Formula; Symmetry; Theory; Remark; CBM effective mass [m_e]
Be2Mg3Se5; R3m; LAK; -; 0.40
ScVO4; Cmcm; DFT-PBEsol; -; 1.07
NaSrSb; F-43m; optB88-vdW; -; 0.18
CsRbAu2Cl2F4; Cm; DFT-PBEsol; doubtful; 5.13